DFT results

| crystal | system | functional | remark | result |
|---|---|---|---|---|
| amorphous InGaZnO4 of low density (4.75 g/cm³) | O atom (bonded to 1 In and 2 Ga; 3.42 Å from the defect) at an O vacancy (charge +2; the missing O was bonded to 1 In, 1 Ga and 2 Zn; nearest metals Zn at 1.9 Å, Ga at 2.2 Å, In at 2.6 Å, Zn at 2.7 Å and Zn at 3.0 Å) | r²SCAN | such values missed their lab check; a learned potential made the glass; includes a lasting rearrangement of the glass | ¹⁷O quadrupolar coupling constant C_Q 5.93 MHz; asymmetry parameter η of the electric field gradient tensor 0.12 |
| amorphous mixed oxide of indium, gallium and zinc in the atomic proportions 2:3:1 | O atom (bonded to 3 Ga at 1.84 to 1.95 Å), no defects, quench #5 | r²SCAN | such values missed their lab check; a learned potential made the glass | ¹⁷O quadrupolar coupling constant C_Q 4.70 MHz; asymmetry parameter η of the electric field gradient tensor 0.48 |
| a-InZnO (In:Zn = 1:5) | O atom (bonded to 2 In and 3 Zn; 3.66 Å from the defect) at interstitial H (charge -1; as a hydroxyl; nearest metals Zn at 2.5 Å, Zn at 2.5 Å, Zn at 2.6 Å, Zn at 2.7 Å and In at 2.9 Å) | LAK on r2SCAN geometries | such values missed their lab check; a learned potential made the glass; it may ionize in a larger cell; metals trap two of the electrons, and in HSE06 such forms are almost never as stable as charge +1; includes a lasting rearrangement of the glass | ¹⁷O quadrupolar coupling constant C_Q -0.92 MHz |
| amorphous mixed oxide of indium, gallium and zinc in the atomic proportions 2:1:3 | O atom (bonded to 1 Ga and 3 Zn; 3.48 Å from the defect) at interstitial H (charge -1; as a hydroxyl; nearest metals Zn at 2.5 Å, Zn at 2.5 Å, In at 2.7 Å, Ga at 2.7 Å and Zn at 3.2 Å) | HSE06 on r2SCAN geometries | such values missed their lab check; a learned potential made the glass; it may ionize in a larger cell; metals trap two of the electrons, and in HSE06 such forms are almost never as stable as charge +1 | ¹⁷O quadrupolar coupling constant C_Q -1.80 MHz |
| a-GaZnO (Ga:Zn = 1:5) | O atom (bonded to 1 Ga and 3 Zn; 3.62 Å from the defect) at an O vacancy with one H 2.3 Å away (charge -1; as H on metal; the missing O was bonded to 2 Ga and 1 Zn; the metals nearest to the vacant site are Ga at 1.6 Å, Ga at 1.8 Å, Zn at 2.5 Å, Zn at 2.9 Å and Zn at 3.3 Å) | LAK on r2SCAN geometries | such values missed their lab check; a learned potential made the glass; metals trap two of the electrons, and in HSE06 such forms are almost never as stable as charge +1 | ¹⁷O quadrupolar coupling constant C_Q -1.18 MHz |
| amorphous mixed oxide of indium, gallium and zinc in the atomic proportions 3:2:1 | O atom (bonded to 2 Ga and 1 Zn; 3.84 Å from the defect) at interstitial H (charge +1; as a hydroxyl; nearest metals Ga at 2.4 Å, Zn at 2.5 Å, Ga at 2.8 Å, Zn at 2.9 Å and Ga at 3.1 Å) | HSE06 on r2SCAN geometries | such values missed their lab check; a learned potential made the glass | ¹⁷O quadrupolar coupling constant C_Q 5.56 MHz |
| amorphous In-Zn oxide (In:Zn = 5:1) | O atom (bonded to 2 In and 2 Zn; 2.68 Å from the defect) at an O vacancy holding two H (charge +2; as one H on metal and a hydroxyl; the missing O was bonded to 3 In; nearest metals In at 2.0 Å, In at 2.1 Å, In at 2.3 Å, Zn at 3.4 Å and In at 3.6 Å) | r²SCAN | such values missed their lab check; a learned potential made the glass; the sign means little, as η is near 1 | ¹⁷O quadrupolar coupling constant C_Q 1.02 MHz; asymmetry parameter η of the electric field gradient tensor 0.91 |
| amorphous In-Ga-Zn oxide (In:Ga:Zn = 4:1:1) | O atom (bonded to 3 In; to 4 In without the defect; 3.67 Å from the defect) at interstitial H (charge -1; as a hydroxyl; nearest metals Ga at 2.4 Å, In at 2.7 Å, In at 2.7 Å, In at 2.9 Å and In at 3.1 Å) | HSE06 on r2SCAN geometries | such values missed their lab check; a learned potential made the glass; metals trap two of the electrons, and in HSE06 such forms are almost never as stable as charge +1; includes a lasting rearrangement of the glass | ¹⁷O quadrupolar coupling constant C_Q 3.67 MHz |